When the (31-1) surface of Pd6Au3Ga [P21/m] is calculated with DFT (r2SCAN) (remark: on (31−1), next to Pd), the DFT-r2SCAN reaction barrier for H2S dissociation from the adsorbed molecular precursor is 0.13 eV and the r2SCAN saddle-point energy for H2S dissociation is -0.725 eV.